Calculated properties

crystal & space group & theory & remark & mixing energy relative to Sr2InRh3O8 and Ba2InRh3O8 in the R3m structure [meV/atom] \\
\hline
BaSrInRh3O8 & R3m, #160 & SevenNet-l3i5 (machine-learned potential) & doubtful: the cell and its end members may not have kept one structure & 9.056 \\